First-principles data

- Ba4N2FCl (R-3m): hybrid DFT (HSE06) (remark: without LO-TO splitting) maximum zone-center phonon frequency (no LO-TO splitting) 432 cm-1
- HgZn3S4 (#215): DFT (r2SCAN) (remark: without LO-TO splitting) maximum zone-center phonon frequency (no LO-TO splitting) 318 cm-1